First-principles data

With rigid-ion Morse (force field), we obtain for Ba2SnTiO6 in P4mm (+1.5% shear strain between [001] and [100]) (remark: doubtful) an energy difference ΔE with respect to the unstrained lattice of 1.053 meV/atom and a σ_shear of 1.677 GPa.

Calculations on low quartz (SiO2) (-1.5% biaxial strain parallel to (0001), zero out-of-plane strain) with PET-OMat-S (machine-learned potential) yield an energy difference ΔE with respect to the unstrained lattice of 1.929 meV/atom and an average in-plane stress (σxx + σyy)/2 (tensile > 0) of -1.585 GPa.

With Tersoff (force field), we obtain for Ge3Si in P-6m2 (+1% uniaxial strain along [0001]) an energy difference ΔE with respect to the unstrained lattice of 1.094 meV/atom and a σ (uniaxial, tension positive) of 1.579 GPa.

Calculations on HfTi3N4 in R-3m (+1% uniaxial strain along [0001]) with GFN1-xTB (tight binding) yield an energy difference ΔE with respect to the unstrained lattice of 0.826 meV/atom and a σ (uniaxial, tension positive) of 2.819 GPa.

Calculations on tetragonal Ba3Y2S6 in #139 (+1.12% shear deformation between [100] and [001]) with DFT-PBE yield an energy difference ΔE with respect to the unstrained lattice of 0.123 meV/atom and a σ_shear of 0.113 GPa.

With DFT-PBEsol, we obtain for orthorhombic W2MoO9 in #65 (under biaxial strain of +1.2% in the (001) plane) an energy difference ΔE with respect to the unstrained lattice of 5.620 meV/atom and an average in-plane stress (σxx + σyy)/2 (tensile > 0) of 5.290 GPa.

Calculations on trigonal Mg2ZnO3 in #164 (under biaxial strain of +1.5% in the (0001) plane) with PET-OMat-S (machine-learned potential) yield an energy difference ΔE with respect to the unstrained lattice of 4.615 meV/atom and an average in-plane stress (σxx + σyy)/2 (tensile > 0) of 4.928 GPa.

With PET-OMat-S (machine-learned potential), we obtain for wurtzite MgS in #186 (under biaxial strain of -0.8% in the (0001) plane) an energy difference ΔE with respect to the unstrained lattice of 0.734 meV/atom and an average in-plane stress (σxx + σyy)/2 (tensile > 0) of -0.668 GPa.